Simulation summary

[r2SCAN meta-GGA] trimolybdenum silicide (Pm-3n): mean net atomic charge of Si from Bader (QTAIM) analysis = -0.62 e
[r2SCAN+rVV10] Si/Ce co-substituted Pca2₁ Hf0.5Zr0.5O2 (Si on 6.25% of cation sites, Ce on 6.25% of cation sites), zero stress, one Hf14Zr14Si2Ce2O64 special quasirandom structure (SQS): average AIM (Bader) charge of Si = 3.28 e, average AIM (Bader) charge of Hf = 2.73 e, average AIM (Bader) charge of Zr = 2.69 e, average AIM (Bader) charge of Ce = 2.42 e, average AIM (Bader) charge of O = -1.36 e